Calculated properties

DFT-PBE run on ordered Cd0.5Zn0.5Se0.5S0.5 (space group P3m1, #156) (remark: doubtful: it includes the strain energy of another functional's geometry) finished: enthalpy of formation = -0.7 eV per atom
SevenNet-0 (machine-learned potential) run on HfTiCO (space group R3m) finished: enthalpy of formation = -1.8 eV per atom
DFT-PBE run on ordered PbS0.5Se0.5 (space group P3m1, #156) finished: volume per atom = 30 Å³ per atom
DFT (LDA) run on AuInB2C2 (space group P-3m1, #164) finished: DOS near EF (about ±0.4 eV) = 0.347 states/eV per atom